Simulation summary

[CCSD(T)//ωB97X-D3(BJ)] the gas-phase dissociation Se(SiH3)2 → Se(SiH3) + SiH3 (remark: not checked against measurements): bond dissociation energy at 0 K = 3.24 eV
[HSE06-D3(BJ)//r²SCAN+rVV10] H-passivated Si(100)-2×1 with each dimer atom bonded to one H, reaction Si-H* + Si(nPr)(OMe)3 → Si-OMe* + SiH(nPr)(OMe)2 (Si(nPr)(OMe)3 = trimethoxy(propyl)silane), A = 1.18 nm² per cell (remark: not checked against measurements): energy of the adsorbed products relative to the separated reactants = -0.20 eV, overall energy change of reaction from isolated reactants to isolated products = 0.31 eV, by-product desorption energy = 0.51 eV
[ωB97M-V/SMD//B3LYP-D4 with 12 explicit outer waters] aqueous [Mn(H2O)6]²⁺, octahedral, sextet: mean net charge of the outer water shell from IAO population analysis = 0.58 e
[DD-PBE0] substitutional N on the O site in amorphous In-Zn-O (In:Zn = 1:1), at an O site originally bonded to Zn at 1.96 Å, In at 2.09 Å, In at 2.14 Å, Zn at 2.22 Å, Fermi level at the conduction band minimum, against ½N2 and ½O2 (remark: a learned potential made the glass; not checked against measurements, and a related check on crystals missed; a single hole may be bound too weakly; one site in one model): E_form, charge state 0 = 4.58 eV
[r²SCAN+rVV10] AlN:In (16.7 cat%), layered hexagonal structure with the layers fixed flat, zero stress, one Al40In8N48 special quasirandom structure (SQS): ECN of Al = 4.4, mean bond length of aluminum atoms = 1.952 angstrom, ECN of In = 4.8, mean bond length of indium atoms = 2.144 angstrom, ECN of N = 4.3, mean bond length of nitrogen atoms = 1.973 angstrom
[HSE06 ΔSCF on r²SCAN+rVV10 geometries] AlN(0001) slab with a mixed top termination of 75% Al–NH2 and 25% Al–NH3, surface N atom (bonded to 4 Al; 2.5 Å below the surface's top heavy atom; one of 12 alike) (remark: its lab check passed, but had no case like this; the slab has an unscreened polarization field): vacuum-referenced N 1s core-level binding energy calibrated against one experimental peak = 400.55 eV
[PBE0-D3(BJ)/SMD//B3LYP-D4 with no outer waters and a literature proton hydration energy] ionization of HSO4⁻ to its conjugate base SO4²⁻ and H⁺ in aqueous solution, ligand, in any protonation state: sulfate (remark: the same calculation in ωB97M-V/SMD missed its lab check; the method's mean absolute error on like measurements is 3.8 log units): dissociation constant (pKa, 25 °C) = 9.0
[r²SCAN] diamond-cubic germanium, substitutional chromium atom, total spin moment of 2 μB in the 0 charge state and 3 μB in the -1 charge state (remark: may be a broken-symmetry spin state; the carrier changes its orbital on the way; from an extrapolated curve; such barriers missed their lab check, and real ones can be far lower): classical electron capture barrier at charge 0 from the configuration coordinate diagram = 0.00 eV, classical barrier to hole trapping by the defect in charge state -1, from configuration-coordinate curves = 0.11 eV